First-principles data

beryllium cadmium sulfide BeCd3S4 (P-43m, cubic) | vdW-DF2 | bulk modulus B 55 GPa
VFe2Ge (I4/mmm) | PET-OMat-S (machine-learned potential) | bulk modulus B 230 GPa
Sc4PtNi2Al intermetallic (R-3m, rhombohedral) | PBEsol | bulk modulus B 113 GPa
Cd4Mg2SeTe5 (Cm) | PET-OMAD-S (machine-learned potential) | bulk modulus B 39 GPa
ScPt2Sn intermetallic (Cmcm, orthorhombic) | PBEsol | bulk modulus B 144 GPa
WCo3CuAl3 intermetallic (P4mm, tetragonal) | MACE-MPA-0 (machine-learned potential) | bulk modulus B 172 GPa
gold aluminum tin selenide AuAlSnSe4 (I-4, tetragonal) | PBEsol | bulk modulus B 34 GPa
Sr3ZnS4 (P4/mmm) | PET-OMat-S+D3(BJ) (machine-learned potential) | bulk modulus B 54 GPa
zirconium titanium cobalt silicide ZrTiCoSi2 (I-4m2, tetragonal) | r2SCAN | bulk modulus B 151 GPa
Ba2CaTe3 (P-3m1) | PBEsol | bulk modulus B 35 GPa
Ni3Li3Ga2 intermetallic (Pmmm, orthorhombic) | r2SCAN | bulk modulus B 94 GPa
lithium mercury aluminum selenide LiHg2AlSe4 (I-42m, tetragonal) | PET-OMat-S (machine-learned potential) | bulk modulus B 38 GPa